Computed values

compound  symmetry  case  theory  remark  result
SnGeSi  P-3m1  neutral Sn-on-Si antisite (Sn(Si)), 24-atom cell  HSEsol  -  mean density of states in a window of roughly ±0.4 eV centred on EF 0.155 states/eV per atom
Sn5Ge9 (tin germanide)  Imm2  Sb replacing Sn (Sb(Sn)) (site 3 of 5), 1 in 10  HSE06  -  mean density of states in a window of roughly ±0.4 eV centred on EF 0.162 states/eV per atom
ordered Ta0.8Nb0.2W  P4/mmm  -  r2SCAN+SOC  -  mean density of states in a window of roughly ±0.4 eV centred on EF 0.749 states/eV per atom
Pt6Ni5Al  C2/m  Ir substituting for Pt (next to 1 Al, 7 Ni and 4 Pt), 8.33% Ir  LDA  -  mean density of states in a window of roughly ±0.4 eV centred on EF 1.454 states/eV per atom; spin polarization near EF -20.76 %; M_tot per cell 6.21 μB; largest atomic spin magnetic moment 0.515 μB
ScPd5Te  P4/mmm  neutral Sc vacancy, 28-atom cell  HSE06  -  mean density of states in a window of roughly ±0.4 eV centred on EF 0.265 states/eV per atom
Y2Sc2GeBiTe2  P2/m  -  r2SCAN  -  mean density of states in a window of roughly ±0.4 eV centred on EF 0.351 states/eV per atom; Hill-averaged shear modulus GH 39.93 GPa; Young's modulus E in the Hill approximation 99.00 GPa; excess enthalpy over a mechanical mixture of P2/m Sc4GeBiTe2 and P2/m Y4GeBiTe2 40.19 meV/atom; polycrystalline Poisson's ratio ν (Hill average) 0.240; longitudinal sound velocity vl (polycrystalline) 4.368 km/s
In2Ti7ScC4P2  Cm  close pair  r2SCAN+SOC  -  mean density of states in a window of roughly ±0.4 eV centred on EF 0.477 states/eV per atom
NaCl-type NpSb  -  Sn replacing Sb (Sn(Sb)), 1 in 16  LDA  -  mean density of states in a window of roughly ±0.4 eV centred on EF 3.757 states/eV per atom; spin polarization near EF 93.60 %; M_tot per cell 62.03 μB; largest atomic spin magnetic moment 3.575 μB
intermetallic WAl12  Im-3  -  r2SCAN-L  -  mean density of states in a window of roughly ±0.4 eV centred on EF 0.333 states/eV per atom
Ra2ScPtO6 (radium scandium platinum oxide)  Fm-3m  neutral native O interstitial (O(i)), 40-atom cell  PBEsol  -  mean density of states in a window of roughly ±0.4 eV centred on EF 0.460 states/eV per atom
BaYB12 (barium yttrium boride)  Fm-3m  neutral native Y interstitial (Y(i)), 56-atom cell  PBEsol  -  mean density of states in a window of roughly ±0.4 eV centred on EF 0.124 states/eV per atom
WPd6Zn  P4/mmm  neutral Pd vacancy (next to 8 Pd, 2 W and 2 Zn), 32-atom cell  r2SCAN+SOC  -  mean density of states in a window of roughly ±0.4 eV centred on EF 0.463 states/eV per atom
intermetallic Sr2Au7Zn  P-4m2  neutral Au vacancy (V(Au)) (site 2 of 5), 30-atom cell  r2SCAN  -  mean density of states in a window of roughly ±0.4 eV centred on EF 0.356 states/eV per atom
Pt3Ag  I4/mmm  -  HSE06  -  mean density of states in a window of roughly ±0.4 eV centred on EF 0.801 states/eV per atom
Co2C (cobalt carbide)  Pnnm  -  LDA  -  mean density of states in a window of roughly ±0.4 eV centred on EF 1.028 states/eV per atom
ThIrSi3 (thorium iridium silicide)  I4mm  neutral interstitial H (H(i)), 25-atom cell  PBEsol  -  mean density of states in a window of roughly ±0.4 eV centred on EF 0.387 states/eV per atom
Ti5TaIr2  P-4m2  neutral Ir-on-Ti antisite (site 1 of 2), 32-atom cell  PBEsol  -  mean density of states in a window of roughly ±0.4 eV centred on EF 1.048 states/eV per atom
SrLa3Zn2  P4/mmm  Cu substituting for Zn, 1 in 8  HSE06  doubtful: the cells may be in different spin or electronic states, so their differences needn't come from the stated change  mean density of states in a window of roughly ±0.4 eV centred on EF 0.798 states/eV per atom
intermetallic Pd3Cu2Au3  Amm2  -  HSEsol  -  mean density of states in a window of roughly ±0.4 eV centred on EF 0.277 states/eV per atom
intermetallic Ti4Mo2CoNi  I4/mmm  -  rev-vdW-DF2  -  mean density of states in a window of roughly ±0.4 eV centred on EF 0.937 states/eV per atom; excess enthalpy over a mechanical mixture of P4/mmm Ti2MoNi and P4/mmm Ti2MoCo 1.852 meV/atom
La4GeAsS2  P2/m  neutral S vacancy (V(S)) (site 2 of 2), 32-atom cell  r2SCAN  -  mean density of states in a window of roughly ±0.4 eV centred on EF 0.378 states/eV per atom
intermetallic ZrNbV4  F-43m  Hf replacing Zr (Hf(Zr)), 1 in 4  mBEEF  doubtful: the pseudopotential, basis or grid may have caused an error  mean density of states in a window of roughly ±0.4 eV centred on EF 1.473 states/eV per atom
Y2Ir6AlB3  P-6m2  -  rSCAN  -  mean density of states in a window of roughly ±0.4 eV centred on EF 0.366 states/eV per atom
intermetallic Zr2V3Ir  R-3m  Pt replacing Ir (Pt(Ir)), 25% Pt  PBEsol  doubtful: the average over energy may be far from the value at the Fermi level itself, and can even change the other way  mean density of states in a window of roughly ±0.4 eV centred on EF 0.916 states/eV per atom
intermetallic Ta8Ag  I4/mmm  -  HSE06  -  mean density of states in a window of roughly ±0.4 eV centred on EF 0.693 states/eV per atom
Y5Ge3C  P63/mcm  Sn substituting for Ge, 16.7% Sn  SCAN+rVV10  -  mean density of states in a window of roughly ±0.4 eV centred on EF 0.457 states/eV per atom
intermetallic Ti2Al  I4/mmm  -  r2SCAN+SOC  -  mean density of states in a window of roughly ±0.4 eV centred on EF 0.759 states/eV per atom
ScIrSn  P4/nmm  Zr substituting for Sc, 1 in 8  rev-vdW-DF2  doubtful: the average over energy may be far from the value at the Fermi level itself, and can even change the other way  mean density of states in a window of roughly ±0.4 eV centred on EF 0.446 states/eV per atom
Ni2Ge (nickel germanide)  P-62m  -  r2SCAN+rVV10+SOC  -  mean density of states in a window of roughly ±0.4 eV centred on EF 0.441 states/eV per atom
Ti4ZnN2 (titanium zinc nitride)  Cmcm  neutral Ti vacancy (V(Ti)) (14-fold site), 42-atom cell  HSE06  -  mean density of states in a window of roughly ±0.4 eV centred on EF 0.359 states/eV per atom
ZrW2Mo3N6 (zirconium tungsten molybdenum nitride)  P312  -  PBEsol  -  mean density of states in a window of roughly ±0.4 eV centred on EF 0.441 states/eV per atom
Zr6N5  C2/m  O substituting for N (site 1 of 3), 1 in 15  r2SCAN+D3(BJ)-ATM  -  mean density of states in a window of roughly ±0.4 eV centred on EF 0.370 states/eV per atom